Simulation summary

Within PBEsol, YGaCl6 (R-3) is found to have a θD from the mean sound velocity of 277.9 K.
Within PBEsol, HfW3Se5Te3 (P3m1) is found to have a mean density of states in a window of roughly ±0.4 eV centred on EF of 0.513 states/eV per atom.
α-MnMoO4-type chromium vanadate (at 1.5 gigapascals) was studied in r²SCAN, where its first-shell Cr bond distance (max.) equals 2.052 Å and its ΔV/V equals -0.887 %.
Within r²SCAN, Fe3Ir2Ni5 (P3m1) (uniaxial [0001] strain of -1.5%) is found to have a mean density of states in a window of roughly ±0.2 eV centred on EF of 1.187 states/eV per atom, a spin polarisation near the Fermi level of -50.42 % and a maximum local spin moment of 2.857 μ_B.
Al7As4Sb3 (R3) (+2.4% uniaxial strain along [0001]) was studied in r²SCAN, where its conduction-band effective mass equals 0.33 m_0.
Within WC, MoCo4Cu (I422) is found to have a magnetic moment of 0.51 μB per atom.
Within HSE06, Sc2AlGaN4 (Pm) is found to have a calculated E_gap of 3.84 eV.
Within r²SCAN, Co3NiCu2 (P4mm) ((001)-plane biaxial strain: +1%) is found to have a magnetic moment of 1.04 μB per atom.